At the PBE0 level, the (Zr(Hf) + Sc(Hf)) complex in baddeleyite-type hafnium dioxide (remark: the host may rearrange around Sc_Hf(+1)) shows a binding energy ((Sc(Hf)–Zr(Hf))⁺ formed from Sc(Hf)⁺ + Zr(Hf)⁰, positive means attraction) of 0.01 eV.
According to HSE, the (Te(Si) + N(Si)) complex in elemental silicon-I has a binding energy (Fermi energy at the valence band edge, positive means attraction) of 1.29 eV, a binding energy (Fermi energy at mid-gap, positive means attraction) of 2.32 eV, a binding energy (Fermi energy at the conduction band edge, positive means attraction) of 2.14 eV and a binding energy (neutral defects, positive means attraction) of 2.35 eV.